- cubic gallium monoarsenide (GaAs) (space group F-43m), under equibiaxial tensile strain in the (111) plane, relaxed along the normal: r2SCAN average in-plane true stress at 12% biaxial strain 11.6 GPa, average in-plane true stress at 14% biaxial strain 12.2 GPa, average in-plane true stress at 16% biaxial strain 12.6 GPa, average in-plane true stress at 18% biaxial strain 12.8 GPa, average in-plane true stress at 20% biaxial strain 12.9 GPa, average in-plane true stress at 22% biaxial strain 12.8 GPa
- Al (space group Fm-3m), in biaxial tension in (111), equal strains in the plane, free along its normal: PBEsol average in-plane true stress at 12% biaxial strain 6.87 GPa, average in-plane true stress at 14% biaxial strain 6.64 GPa